First-principles data

- hydroxylated monoclinic HfO2(-111), with 2.3 terminal OH and 2.3 bridging OH per nm², C atom (in C8H20N2OTa; bonded to 3 H and C; C-C 1.53 Å; one of 3 alike) of the adsorbed product of the step O-Ta(NtBu)(NEt2)2* + H2O → O-Ta(NtBu)(NEt2)(OH)* + HNEt2 (earlier: Ta(NtBu)(NEt2)3 binds at O-H and loses NEt2 as HNEt2), coverage 0.76 per nm²: r2SCAN+rVV10 (remark: the product may have lower forms) bond length C-H 1.09 Å, height above the adsorbate-free surface's top heavy atom 2.6 Å
- hydroxylated α-cristobalite SiO$_{2}$(101) (single silanols, 4.9 OH/nm²), C atom (in C4H10O2Sb; bonded to 3 H and C; one of 2 alike) of the adsorbed product of the step O-H* + Sb(OEt)3 → O-Sb(OEt)2* + EtOH, adsorbed at a surface density of 0.61 × 10¹⁴ per cm²: r2SCAN+rVV10 (remark: the product may have lower forms) bond length C-H 1.09 Å, bond length C-C 1.51 Å, height above the adsorbate-free surface's top heavy atom 1.9 Å